DFT results

PBr7 (tetrabromophosphonium tribromide) (Pnma); r2SCAN+rVV10 and r2SCAN; centre of the most intense infrared absorption band 477 cm-1; intensity of the strongest IR band 155 km/mol; sum of infrared (IR) band intensities 1024 km/mol; frequency of the highest polar LO mode 483 cm-1